First-principles data

formula, system, method, remark, unrelaxed removal energy of neutral Cl (all atoms fixed) [eV]
chlorinated monoclinic HfO2(-111) bearing 2.3 terminal Cl/nm² and 6.9 μ-Cl/nm², "recoil ejection of Cl from the surface, T = 0 K, cell area A = 1.31 nm², outward recoil ⊥ surface, Cl bound to 3 substrate Hf atoms, height −0.47 Å relative to the topmost atom", HSE06 on r2SCAN geometries, not checked against measurements, 4.91